- amorphous oxide of In and Zn in the atomic ratio 5:1, O atom (bonded to 4 In and 1 Zn; 3.97 Å from the defect) at interstitial H (charge +1; as a hydroxyl; nearest metals In at 2.6 Å, In at 2.6 Å, In at 2.6 Å, In at 2.8 Å and Zn at 2.8 Å): r²SCAN (remark: not checked against measurements; a learned potential made the glass; includes a lasting rearrangement of the glass; without the cell's charged background, about 0.2 eV higher per unit of positive charge; with the core hole its sign may differ) initial-state O 1s core-level binding energy shift relative to the O average in the defect-free film 0.27 eV, O 1s binding energy shift without final-state effects, relative to the same atom in the absence of the defect 0.00 eV
- gaseous ScEt2(NH2), name: amidodiethylscandium: binary-encounter-Bethe (BEB) theory on G0W0 levels//ωB97X-D3(BJ) (remark: not checked against measurements) σ_max (total electron-impact ionization) 20.2 Å², electron impact energy at maximum σ_ion 70 eV
- single Ni interstitial in borosilicate glass containing four B per 15 Si atoms, charge: 0, configurational average over supercells: r²SCAN (remark: the glass is a bond-switching model) Bader charge of Ni at the start of migration 0.27 e, M_tot at the migration IS 0.0 Bohr magnetons, minimum Ni–neighbour separation at the beginning of the migration path 1.85 angstrom, initial-state strain energy of the glass matrix for migration 0.95 eV
- amorphous In-Ga-Zn-O (In:Ga:Zn = 5:1:3), Ga atom (bonded to 4 O; 3.63 Å from the defect) at interstitial H (charge -1; as H on metal; nearest metals Zn at 1.7 Å, In at 1.9 Å, Zn at 2.5 Å, Ga at 2.9 Å and In at 3.2 Å): r²SCAN (remark: such values missed their lab check; a learned potential made the glass; usually not the lowest form at this charge) ⁷¹Ga quadrupole coupling constant (C_Q) 13.9 MHz, quadrupolar asymmetry 0.69
- the gas-phase dissociative electron attachment e⁻ + Ge(OH)(Me-amd) → Ge(Me-amd) + OH⁻, Me-amd: N,N'-dimethylacetamidinato: CCSD(T)//ωB97X-D3(BJ) (remark: not checked against measurements) 0 K thermochemical threshold energy 2.40 eV
- 4H-carborundum, O–Al defect pair (O_{C}–Al_{Si}), lowest-energy structure taken separately for each charge: r²SCAN (remark: not checked against measurements) lowest of the three principal elastic dipole components, charge -1, Fermi level pinned to the VBM (positive = lattice dilation) -0.4 eV, median eigenvalue of P_ij for q = -1 and E_F = E_v (positive = lattice expansion) 5.1 eV, largest principal value of the elastic dipole tensor in charge state -1 with the Fermi level at the VBM (positive for lattice expansion) 19.5 eV
- Ga2O3 (amorphous), Ga atom (bonded to 4 O; 3.68 Å from the defect) at interstitial H (charge -1; as H on metal; nearest metals Ga at 1.5 Å, Ga at 2.2 Å, Ga at 2.7 Å, Ga at 2.8 Å and Ga at 2.9 Å): HSE06 on r2SCAN geometries (remark: such values missed their lab check; a learned potential made the glass; usually not the lowest form at this charge) ⁷¹Ga quadrupole coupling constant (C_Q) -18.5 MHz
- SiH(CH3)3* dissociation to Si(CH3)3* + H* on Cl/Ru(0001) with 5.9 Cl atoms/nm², surface cell area 1.02 nm²: r2SCAN+rVV10//rev-vdW-DF2 (remark: the same calculation in rev-vdW-DF2 missed its lab check on clean surfaces' barriers) barrier height from the adsorbed reactant to the transition state 0.19 eV